Computed values

Within HISS, an O vacancy with 2 N in place of 2 O beside it near the interface of amorphous SiO2 on amorphous InGaZnO4 (model 2) (6.6 Å into the amorphous InGaZnO4 from interface 1) (remark: one site in one model; one charge is only metastable; the glass itself may hold the carrier; involves a charge at which two N have bonded as N2 or its anion; includes a wider rearrangement of the stack; an unsure charge correction; the same calculation in HSE06 missed its lab check) is found to have a (+6/+5) charge transition level above the VBM of amorphous InGaZnO4 of 4.37 eV.